compound, symmetry, case, functional, result
InGa3Se2S2, P3m1, -1% uniaxial strain along [11-20], PBE+D3(BJ), mean ε_trans 0.229 %
TaNbO5, Pmm2, "-3% uniaxial strain along [001], other dimensions held", HSE06@PBE, calculated bandgap 3.67 eV